Formula & Symmetry & Method & Energy of formation [eV per atom] \\
\hline
rhombohedral CaHgBr₂ & No. 166 & PBEsol & -1.54 \\